Within PBEsol ΔSCF on r2SCAN geometries, the (Bi_Ge + Sn_Ge) complex in Ge (at the measured lattice, charge +1, atom: Bi with 3 Ge at 2.67 to 2.68 Å and 1 Sn at 2.81 Å, part of the defect) (remark: such values missed their lab check, which had only other elements; one k-point can split like atoms by about 0.3 eV; the frozen core may make Bi's shifts too large) is found to have a ΔEB(Bi 4f) relative to Bi_Ge (q = +1) of -0.08 eV.